{"formula": "monoclinic HfO2", "sg": "P21/c, No. 14", "case": "arsenic substitutional on oxygen (AsO), on O bonded to 3 Hf at 2.08 Å on average, magnetization 0 μB per cell at charge +7 and 1 μB per cell at charge +6", "xc": "DD-r2SCAN", "remark": "it has rearranged away from the named sites; one charge is never the lowest (negative U); an unsure charge correction; the carrier changes its orbital on the way; one vibration describes it poorly; such barriers missed their lab check, and real ones can be far lower", "Marcus barrier for electron capture in charge state +7 [eV]": 0.27}
{"formula": "4H-SiC", "case": "fluorine substitutional on carbon (FC), at the k site of C, total magnetic moment 1 μ_B for q = +2 and 0 μ_B for q = +1", "xc": "DFT-HSE06", "remark": "one charge is never the lowest (negative U); other motions may carry the capture; such barriers missed their lab check, and real ones can be far lower", "Marcus barrier for electron capture in charge state +2 [eV]": 0.43}
{"formula": "monoclinic Ga2O3", "case": "carbon substitutional on oxygen (CO), O site in a shell of 3 Ga, mean radius 1.91 Å, charge states +3 and +2 with net moments of 1 μB and 0 μB respectively, the +2 state being metastable", "xc": "DFT-HSE06", "remark": "it has rearranged away from the named sites; one charge is never the lowest (negative U); such barriers missed their lab check, and real ones can be far lower", "Marcus barrier for electron capture in charge state +3 [eV]": 0.00}
{"formula": "wurtzite GaN", "case": "vacancy-scandium pair (VGa–ScGa), spin magnetic moments of 3 and 2 μB in charge states 0 and -1, respectively", "xc": "DFT-HSE06", "remark": "the spin is unsure; such barriers missed their lab check, and real ones can be far lower", "Marcus activation energy for hole capture by the defect in charge state -1 [eV]": 0.30}
{"formula": "diamond cubic Si", "case": "substitutional titanium (TiSi), spin magnetic moments of 0 and 1 μB in charge states 0 and -1, respectively", "xc": "HISS", "remark": "such barriers missed their lab check, and real ones can be far lower", "Marcus barrier for electron capture in charge state 0 [eV]": 1.02}
{"formula": "β-Si3N4", "case": "palladium substitutional on silicon (PdSi), spin magnetic moments of 2 and 1 μB in charge states -2 and -3, respectively", "xc": "DD-r2SCAN", "remark": "other motions may carry the capture; such barriers missed their lab check, and real ones can be far lower", "Marcus barrier for electron capture in charge state -2 [eV]": 0.34}
{"formula": "alpha-quartz SiO2", "sg": "P3221", "case": "interstitial Cu, net spin 1 μB at charge +2 and 0 μB at charge +1, in a metastable form at charge +1", "xc": "DD-r2SCAN", "remark": "other motions may carry the capture; one vibration describes it poorly; such barriers missed their lab check, and real ones can be far lower", "Marcus activation energy for hole capture by the defect in charge state +1 [eV]": 0.70}
{"formula": "alpha-Al2O3", "sg": "R-3c, No. 167", "case": "selenium substitutional on oxygen (SeO), spin magnetic moments of 0 and 1 μB in charge states +4 and +3, respectively", "xc": "DFT-HSE06", "remark": "it has rearranged away from the named sites; one charge is never the lowest (negative U); an unsure charge correction; such barriers missed their lab check, and real ones can be far lower", "Marcus barrier for electron capture in charge state +4 [eV]": 0.95, "classical hole-capture energy barrier from the crossing of the configuration-coordinate curves, initial charge +3 [eV]": 0.18, "Marcus activation energy for hole capture by the defect in charge state +3 [eV]": 0.17}
{"formula": "monoclinic ZrO2", "case": "molybdenum substitutional on zirconium (MoZr), spin magnetic moments of 1 and 2 μB in charge states +1 and 0, respectively", "xc": "HISS", "remark": "the host also self-traps holes; such barriers missed their lab check, and real ones can be far lower", "Marcus activation energy for hole capture by the defect in charge state 0 [eV]": 0.75}
{"formula": "wurtzite AlN", "sg": "P63mc, No. 186", "case": "silicon substitutional on nitrogen (SiN), M_tot = 0 μ_B at q = +5, M_tot = 1 μ_B at q = +4, metastable state at q = +4", "xc": "DFT-HSE06", "remark": "the same atoms are lower as another defect; it has rearranged away from the named sites; one charge is never the lowest (negative U); an unsure charge correction; other motions may carry the capture; the carrier changes its orbital on the way; one vibration describes it poorly; such barriers missed their lab check, and real ones can be far lower", "Marcus barrier for electron capture in charge state +5 [eV]": 0.44}